Calculated properties

When Fe2Si8As3P5 (P1, No. 1) is calculated with HSE, the formation enthalpy is -0.2 eV/atom. When AgCu19 (P-1, No. 2) is calculated with SOGGA11, the DOS within ~0.4 eV of EF is 0.301 states/eV per atom. We ran r²SCAN on Ta incorporated on the Mo sublattice (site 3 of 3) in WMo3Se4Te4 (Pmm2, No. 25) (1 out of 6) and found that its total magnetization of the cell is 0.908 Bohr magnetons and its largest local spin magnetic moment μ_spin is 0.282 Bohr magnetons. When BaPdSn (P2_13, No. 198) is calculated with SevenNet-l3i5 (machine-learned potential), the average volume per atom is 31 A^3/atom. We ran HSE on the (100) surface of HfRu2Si2 (I4/mmm) (6.1 Å film) and found that its E_vac − EF is 4.7 eV. When Y4CoAg (C2/c, No. 15) is calculated with MACE-MPA-0 (machine-learned potential), the average volume per atom is 26 A^3/atom. We ran HSE06+D3(BJ) on Zr incorporated on the Ga sublattice (site 1 of 2) in 3R-gallium monoselenide (1 out of 14) (remark: doubtful: it includes the strain energy of another functional's geometry) and found that its substitution energy E_sub is 1.0 eV. When NbMnRuIr (F-43m) is calculated with PBEsol+DMFT, the calculated VBM–CBM gap is 0.0 eV. We ran DFT-LDA on LaFePtB2 (F222, No. 22) (remark: doubtful: the average over energy may be far from the value at the Fermi level itself, and can even change the other way) and found that its DOS within ~0.4 eV of EF is 0.471 states/eV per atom. When Ti incorporated on the Bi sublattice in FeBi2O6 (P4_2/mnm, No. 136) (1 out of 8) is calculated with GGA-PBEsol (remark: doubtful), the substitution energy E_sub is -5.6 eV. We ran r²SCAN on a CsUAuSe3(110) slab (Cmcm, No. 63) (8.0-Å-thick slab) (remark: doubtful: it includes the strain energy of another functional's geometry) and found that its surface energy γ is 0.4 J m⁻². We ran HSE on a slab model of the (11-20) surface of Pt2Zn4AlSi (≈10-Å-thick layer with the outermost Pt substituted by Pd, indices in the ordered crystal's lattice basis) and found that its calculated VBM–CBM gap is 0.0 eV. When Hf6N5 (C2/m, No. 12) is calculated with AM05, the DOS within ~0.4 eV of EF is 0.337 states/eV per atom. When a Cs2Sb(100) slab (Pnma, No. 62) (16.0-Å-thick slab) is calculated with r²SCAN, the ionization potential is 1.3 eV. We ran r²SCAN on La4Fe4Si3Ge5 (Cm, No. 8) and found that its average volume per atom is 19 A^3/atom. When Ge incorporated on the C sublattice (site 3 of 5) in Nb2Si3C5 (P3m1, No. 156) (1 out of 20) is calculated with DFT-LDA, the DOS within ~0.4 eV of EF is 0.342 states/eV per atom. When Sc3Hf3MnTe2 (P-62m, No. 189) is calculated with r2SCAN+rVV10 (remark: doubtful), the average volume per atom is 22 A^3/atom. We ran vdW-DF on Sr incorporated on the Ba sublattice (site 2 of 2) in Ba2SiTe4 (P2_1/m, No. 11) (1 out of 8) (remark: doubtful: it includes the strain energy of another functional's geometry) and found that its substitution energy E_sub is 0.5 eV. When a neutral Te antisite on the Ga site in In3GaTe4 (Cmmm, No. 65) (supercell of 32 atoms) is calculated with HSE, the DOS within ~0.4 eV of EF is 0.366 states/eV per atom. We ran EAM (force field) on ZrPd2Cu (Pmmn, No. 59) and found that its polycrystalline shear modulus in the Voigt-Reuss-Hill approximation is 21.47 GPa, its E_VRH is 61.59 GPa, its VRH Poisson's ratio is 0.435, its longitudinal sound velocity vl (polycrystalline) is 4.423 km/s, its aggregate shear-wave velocity VS is 1.504 km/s and its elastic-constant Debye temperature TD is 201.8 K. We ran r²SCAN on Cr16CoNi (C2/m) (remark: doubtful) and found that its DOS within ~0.4 eV of EF is 0.847 states/eV per atom, its spin polarization around the Fermi energy is 2.43 %, its largest local spin magnetic moment μ_spin is 1.703 Bohr magnetons and its mixing enthalpy with respect to I4/mmm Cr8Co and I4/mmm Cr8Ni is -3.982 meV per atom. When a free-standing 2D crystal of WMoS3Se is calculated with r²SCAN (remark: doubtful), the E_vac − E_CBM is 4.3 eV. When Cu incorporated on the Pt sublattice in Rh7Pt (Fm-3m, No. 225) (1 out of 4) is calculated with r²SCAN, the DOS within ~0.4 eV of EF is 1.354 states/eV per atom. We ran GGA-PBEsol on a WCrFeAl(110) slab (F-43m, No. 216) (8.3-Å-thick slab) and found that its magnetic moment per atom is 0.5 μB per atom.